Task: estimate the B2GP-PLYP-D3(BJ)//ωB97X-D3(BJ) result for the gas-phase dissociative electron attachment e⁻ + InMe(dmp) → InMe⁻ + dmp (dmp: 3-dimethylaminopropyl) (remark: not checked against measurements).
Answer: Eth (thermochemical, 0 K) 1.41 eV

Q: What does CCSD(T)//ωB97X-D3(BJ) give for the gas-phase ion-pair formation e⁻ + SeMe(vinyl) → Se(vinyl)⁻ + CH3⁺ + e⁻ (remark: not checked against measurements)?
A: The Eth (thermochemical, 0 K) is 10.33 eV.

Q: What does r2SCAN-D4//ωB97X-D3(BJ) give for the gas-phase dissociative electron attachment e⁻ + Ga(CH2tBu)Cl2 → GaCl2⁻ + CH2tBu (remark: not checked against measurements)?
A: The Eth (thermochemical, 0 K) is -0.05 eV.

Task: estimate the CCSD(T)//ωB97X-D3(BJ) result for OH⁻ formation from LaH2(OH) by gas-phase DEA with loss of neutral LaH2 (remark: not checked against measurements).
Answer: Eth (thermochemical, 0 K) 3.70 eV

Task: estimate the B2GP-PLYP-D3(BJ)//ωB97X-D3(BJ) result for the gas-phase dissociative electron attachment e⁻ + SiCpCl → SiCl⁻ + Cp (remark: not checked against measurements).
Answer: Eth (thermochemical, 0 K) 2.06 eV

Task: estimate the B2GP-PLYP-D3(BJ)//ωB97X-D3(BJ) result for the gas-phase dissociative ionization e⁻ + MoO2Cl(NMe2) → MoO2Cl + NMe2⁺ + 2 e⁻ (remark: not checked against measurements; a ground state's spin is unsure; the ion is taken intact, though it has a lower isomer).
Answer: Eth (thermochemical, 0 K) 12.70 eV

Q: What does B2GP-PLYP-D3(BJ)//ωB97X-D3(BJ) give for the gas-phase dissociative ionization e⁻ + SiH3F → SiH2F⁺ + H + 2 e⁻ (remark: not checked against measurements)?
A: The Eth (thermochemical, 0 K) is 11.93 eV.

Q: What does PBE0-D3(BJ)//ωB97X-D3(BJ) give for the gas-phase ion-pair formation e⁻ + Mo(MeCp)(CO)(NO) → Mo(MeCp)(NO)⁻ + CO⁺ + e⁻ (remark: not checked against measurements; the double hybrid and the other functionals disagree)?
A: The Eth (thermochemical, 0 K) is 14.94 eV.